{"compound": "the gas-phase dissociative electron attachment e⁻ + FeI(CO) → Fe(CO) + I⁻", "method": "B2GP-PLYP-D3(BJ)//ωB97X-D3(BJ)", "remark": "not checked against measurements; a ground state's spin is unsure", "thermochemical threshold E_th(0 K) [eV]": 0.86}